At the r²SCAN level, a Ga atom (bonded to 4 O; 3.01 Å from the defect) at an O vacancy (charge 0; the missing O was bonded to 1 In and 2 Ga; nearest metals Ga at 1.7 Å, In at 2.0 Å, Ga at 2.1 Å, Ga at 3.0 Å and Zn at 3.3 Å) in a-InGaZnO4 (cooling rate 270 K/ps) (remark: such values missed their lab check; a learned potential made the glass; the sign means little, as η is near 1) shows a ⁷¹Ga quadrupole coupling constant (C_Q) of 20.4 MHz and an EFG asymmetry parameter η of 0.94.